Computed values

Q: What does r²SCAN+rVV10 give for the reaction WF6 → WF5* + F* (dissociative adsorption) on Ru(0001), with a quarter layer of O in hcp hollows (2×2) (1.01 nm² cell) (remark: the saddle covers only part of the step)?
A: The q_Bader of the reacting Ru atom at the TS is 0.30 e, the q_Bader of the reacting O atom at the TS is -0.99 e, the q_Bader of the reacting W atom at the TS is 3.33 e and the q_Bader of the reacting F atom at the TS is -0.64 e.